Simulation summary

[DFT (r2SCAN)] platinum (space group Fm-3m, cubic), He in an interstitial position, a further low-energy defect structure, 6 Pt adjacent to the He atom, which lies 1.97 Å from the closest ideal Pt site (remark: run without spin, though r2SCAN would give the crystal moments): He vibrational energy ħω (lowest of three modes, frozen host lattice) = 72 meV, He vibrational energy ħω (middle of three modes, frozen host lattice) = 72 meV, highest He vibrational frequency ħω in the rigid-lattice approximation = 72 meV
[DFT (r2SCAN)] W (space group Pm-3n), He migration by the interstitial mechanism, at the highest saddle for diffusion in three dimensions, He next to 5 W: lower local-mode energy ħω_⊥ of helium transverse to the path (frozen host) = 44 meV, upper local-mode energy ħω_⊥ of helium transverse to the path (frozen host) = 44 meV